{"compound": "α-cristobalite SiO2(101) with 4.9 single silanols per nm²", "system": "band of the skeletal bend at CH bonded to two C and Hf (the lower in wavenumber of 2 such; 2 modes per cell) at the reacting site before the step O-Hf(C5H5)(OH)2* + H2O → O-Hf(OH)3* + CpH (earlier: HfCp(NMe2)3 binds at O-H and loses NMe2 as HNMe2, then H2O replaces the grafted group's NMe2 with OH, releasing HNMe2 (twice)), 1.6 nm² cell", "method": "r2SCAN+rVV10", "remark": "not checked against measurements", "infrared intensity I⊥ (per cell, field perpendicular to the surface plane) [km/mol]": 0.4}